Simulation summary

At the vdW-DF3-opt1 level, cubic Cu$_{8}$Se$_{3}$O (F$\bar{4}$3m) (remark: doubtful: the cell and its end members may not have kept one structure) shows an enthalpy of mixing ΔH$_{mix}$ from the Pn$\bar{3}$m end members Cu$_{2}$O and Cu$_{2}$Se of 87.06 meV atom⁻¹.